First-principles data

Nb5 P8 Ta3 (space group Cm, monoclinic), neutral P_Nb (site 2 of 5), 32-atom supercell, elemental reference states by DFT (PBEsol) => formation energy 4.36 eV
Bi1 Sb1 Te1 (space group Pnma, orthorhombic), neutral v_Bi, 24-atom supercell, elemental reference states by mBEEF (remark: doubtful: it includes the strain energy of another functional's geometry) => formation energy 0.97 eV
As1 La6 P2 Se3 (space group C2/m, monoclinic), neutral He_i, 36-atom supercell, elemental reference states by DFT (r2SCAN) => formation energy 1.22 eV
Al3 Cu1 Rh4 (space group R-3m, rhombohedral), neutral v_Cu, 32-atom supercell, elemental reference states by DFT (PBEsol) => formation energy 1.49 eV
Ge7 Sn5 (space group P2, monoclinic), neutral v_Sn (site 4 of 4), 24-atom supercell, Sn-rich conditions by hybrid DFT (HSE06) (remark: doubtful: it includes the strain energy of another functional's geometry) => formation energy 2.99 eV
Hf1 In1 Mn1 S3 (space group Cmcm, orthorhombic), neutral v_S (4-fold site), 36-atom supercell, elemental reference states by r²SCAN+rVV10 (remark: not the ground state; doubtful: it includes the strain energy of another functional's geometry) => formation energy 4.00 eV
Al2 Ga3 In1 P6 (space group C2, monoclinic), neutral In_Al, 36-atom supercell, elemental reference states by MACE-MPA-0 (machine-learned potential) => formation energy 0.95 eV
S3 Se1 Sn1 Ti1 (space group P3m1, trigonal), neutral v_Ti (next to 3 S and 3 Se), 36-atom supercell, elemental reference states by rev-vdW-DF2 => formation energy 5.15 eV
S2 Te1 Zn3 (space group Imm2, orthorhombic), neutral S_Te, 30-atom supercell, elemental reference states by PET-OMat-S (machine-learned potential) => formation energy -0.71 eV
Al2 Co1 (space group P4/mmm, tetragonal), neutral Al_Co, 24-atom supercell, Al-rich conditions by BEEF-vdW => formation energy 1.26 eV
Mg6AuBi2 (space group P-62m), neutral Mg vacancy (10-fold site), 27-atom cell, from the pure elements by DFT (PBEsol) => formation energy 1.32 eV
Co1 Ni1 Pt1 Si6 (space group P3m1, trigonal), neutral v_Ni, 36-atom supercell, elemental reference states by MS-PBEl => formation energy 2.79 eV
Mg2ScSbO6 (space group R3), neutral O vacancy (site 2 of 2), 40-atom cell, from the pure elements by hybrid DFT (HSE06) (remark: doubtful: it includes the strain energy of another functional's geometry) => formation energy 4.97 eV
Hf2 Mo1 N6 Zr3 (space group P31m, trigonal), neutral Mo_Hf, 36-atom supercell, elemental reference states by WC (remark: doubtful: it includes the strain energy of another functional's geometry) => formation energy 3.41 eV
Ge1 Pd4 (space group Cmmm, orthorhombic), neutral v_Pd (next to 2 Ge and 9 Pd), 30-atom supercell, Ge-rich conditions by DFT (PBEsol) => formation energy 0.98 eV
Ca2Au3Zn4Al (space group P-4m2), neutral Al-on-Au antisite (5-fold site), 30-atom cell, from the pure elements by r²SCAN+SOC (remark: doubtful: it includes the strain energy of another functional's geometry) => formation energy 1.15 eV
Hg2 Se4 Te1 Zn3 (space group R3m, rhombohedral), neutral v_Zn (next to 4 Se), 40-atom supercell, elemental reference states by DFT (r2SCAN) => formation energy 3.08 eV
Mg3Al13 (space group Amm2), neutral Al-on-Mg antisite (next to 11 Al and 1 Mg), 32-atom cell, Mg-rich by hybrid DFT (HSE06) (remark: doubtful: it includes the strain energy of another functional's geometry) => formation energy -0.07 eV
Pd1 Pt1 Si1 (space group Cm, monoclinic), neutral v_Pd (11-fold site), 27-atom supercell, elemental reference states by DFT (r2SCAN) (remark: doubtful: it includes the strain energy of another functional's geometry) => formation energy 1.01 eV
Ca1 P2 Pt4 (space group P42/mnm, tetragonal), neutral Ca_Pt, 28-atom supercell, elemental reference states by DFT (PBEsol) => formation energy -0.37 eV
Al2 Co3 Ir2 Ti1 (space group P-4m2, tetragonal), neutral Al_Co (8-fold site), 32-atom supercell, elemental reference states by MACE-MPA-0 (machine-learned potential) => formation energy -1.75 eV
Ba1 Cu1 O7 P2 (space group P-1, triclinic), neutral v_O (site 6 of 7), 44-atom supercell, elemental reference states by DFT (PBEsol) => formation energy 4.11 eV
Ru3 Y3 Zn8 (space group C2/m, monoclinic), neutral v_Y (12-fold site), 28-atom supercell, elemental reference states by SG4 (remark: doubtful: it includes the strain energy of another functional's geometry) => formation energy 3.42 eV
N1 Nb1 (space group P-62m, hexagonal), neutral v_Nb (3-fold site), 36-atom supercell, N-rich conditions by PET-MAD-S 1.6 (machine-learned potential) => formation energy 2.24 eV